First-principles data

[GGA-PBEsol] monoclinic ordered LiBiSe0.25S0.75 (Cm, no. 8): excess enthalpy over a mechanical mixture of P21/m LiBiS and P21/m LiBiSe = 0.413 meV/atom
[GGA-PBEsol] monoclinic ordered LiBiSe0.5S0.5 (Pm, no. 6): excess enthalpy over a mechanical mixture of P21/m LiBiS and P21/m LiBiSe = 0.751 meV/atom